DFT results

KAuC2 (P4/mmm, #123) by GW (G0W0 from HSE06) -> computed bandgap 3.93 eV
CaSc2O4 (Fd-3m, #227) by v2-sregTM -> CBM effective mass 0.86 m0